When neutral Si_Ge (site 1 of 4) in CGeSi [P1] (calculated in a cell of 48 atoms) is calculated with HSE06, the density of states within about 0.4 eV of the Fermi level is 0.107 states/eV per atom.
We ran vdW-DF on a (100) slab of TiTaMo₃ intermetallic [Fmm2] (9.5 Å thick layer) and found that its density of states within about 0.2 eV of the Fermi level is 1.160 states/eV per atom.
We ran TM on a (110) slab of NbIr₈ intermetallic [I4/mmm] (11.6 Å thick layer) (remark: doubtful: it includes the strain energy of another functional's geometry) and found that its surface energy is 3.4 J/m².
We ran HSE06 on the (100) surface of Hf2N2Se [Immm] (3.6 Å film) and found that its calculated band gap is 2.3 eV.
When the magnesium molybdenum oxide Mg₂Mo₃O₈ [P6₃mc] is calculated with HSE06 (remark: doubtful: it includes the strain energy of another functional's geometry), the energy of formation is -2.2 eV per atom.
When Hf2PtAu [P21/m] is calculated with PBEsol (remark: without LO-TO splitting), the top optical phonon is 160 cm⁻¹.
We ran TM on Ti5Nb2Au [I4/mmm] and found that its density of states within about 0.4 eV of the Fermi level is 1.510 states/eV per atom.
When the (010) surface of PbCd2SeTe2 [Cm] (11.3 Å film) is calculated with HSE06, the calculated band gap is 2.0 eV.